Simulation summary

1. niobium oxide arsenate (space group P4/n): PET-OMat-S (machine-learned potential) volume per atom 13.4 Å^3/atom